First-principles data

## TlAgI2 in I4/mcm
r2SCAN+rVV10 results
minimum r2SCAN+vdW frequency of the Γ-point optical and cell-doubling zone-boundary phonons: 21 1/cm

## AlSi₃C₃N in No. 156, temperature: 300, grain: 20
DFT-r2SCAN results
lattice thermal conductivity along the c axis at 300 K (BTE, r2SCAN): 226.19 W/(m·K)

## manganese iron oxide MnFeO₂ in No. 122
r2SCAN+U results
remark: the magnetic order is undecided
maximum atomic magnetic moment μ_max: 4.00 Bohr magnetons
net magnetization: 0.23 T
energetic preference for ferromagnetism over the lowest-lying alternative ordering: -169 meV per magnetic atom

## yttrium zirconium nitride Y₄ZrN₅ in No. 87
r2SCAN+rVV10, from the optical spectrum results
Drude plasma frequency: 4.06 eV

## calcium cobalt oxide CaCoO₃ in No. 62
DFT-r2SCAN results
incompressibility: 183 GPa

## CuAsTe₂ in No. 62, temperature: 600, bands: hse06, carriers: holes, doping: 19
AMSET without the carriers' screening of phonons (r2SCAN's bands fitted to HSE06's, with spin-orbit coupling) results
ratio of POP to total scattering rate for holes in the pristine crystal at T = 600 K: 72 %
inverse hole lifetime due to polar phonons in the impurity-free crystal at 600 K: 82.2 per ps
Seebeck coefficient calculated with AMSET at 600 K and a hole concentration of 10¹⁹ cm⁻³: 433 μV/K

## calcium platinum boride CaPt₂B in No. 180
r2SCAN+rVV10 results
incompressibility: 152 GPa

## cesium rubidium tin phosphide CsRb₄SnP₃ in No. 14
r2SCAN+rVV10 results
a-axis lattice thermal conductivity at 300 K (r2SCAN, phonon BTE): 0.49 W/(m·K)
b-axis κ_l at T = 300 K obtained by solving the BTE with the r²SCAN functional: 0.44 W/(m·K)
lattice thermal conductivity along the c axis at 300 K (BTE, r2SCAN): 0.46 W/(m·K)
r2SCAN BTE mean free path Λ_50 at 50% thermal conductivity accumulation at 300 K: 20.4 nm
average lattice thermal conductivity κ_L at 300 K without isotope scattering (Boltzmann transport equation, r2SCAN): 0.46 W/(m·K)
four-phonon scattering fraction for heat-carrying modes at 300 K from the Boltzmann transport equation with r2SCAN: 9.2 %

## W-Re-Al compound WRe₂Al in No. 225
DFT-r2SCAN results
v_F (rms): 6.18 10⁵ m/s

## calcium manganese oxide CaMn₄O₅ in No. 82
r2SCAN+U, Reuss's bound at 300 K results
K_R (300 K, r2SCAN+U): 108.5 GPa

## barium oxide Ba₉O₈ in No. 139
r2SCAN+rVV10 results
incompressibility: 66 GPa

## LiMnF3 in Cc
r2SCAN+U results
incompressibility: 60 GPa

## zinc manganese oxide Zn₄MnO₅ in No. 82, temperature: 300
r2SCAN+U results
remark: without scattering by spins
maximum directional κ_L at 300 K from the r2SCAN+U phonon Boltzmann transport equation: 37.80 W/(m·K)
directionally averaged isotopically pure lattice thermal conductivity κ_lat at 300 K from the Boltzmann transport equation with r²SCAN+U: 39.83 W/(m·K)
κ_L along a at 300 K (BTE, r2SCAN+U): 37.06 W/(m·K)
r2SCAN+U phonon thermal conductivity in the b direction at 300 K from the Boltzmann transport equation: 37.06 W/(m·K)
phonon thermal conductivity in the c direction at 300 K from the BTE with r2SCAN+U force constants: 37.80 W/(m·K)

## KCu2SiS2F3 in P-4, (100) surface
DFT-r2SCAN results
surface formation energy: 0.6 J/m2

## CdIn in Pm-3m, wavelength: 633, thickness: 10
DFT-PBEsol results
CIELAB b*: 0.0
chroma C*: 0.0
solar absorptance of a flat surface: 7 %
visible light transmittance of a film 10 nm thick: 20 %
bandwidth of hyperbolic dispersion: 0.00 eV
633 nm reflectivity contrast between light polarizations: 0 points

## Ti₄GeV₂O₁₅ in No. 15
r2SCAN+U results
theoretical density: 4.47 g/cc
ΔE vs. competing phases: 39 meV atom⁻¹